C2CsKPt (space group P3m1, trigonal) was studied in HSE06, where its highest zone-centre vibration of the computed cell equals 1895 cm⁻¹.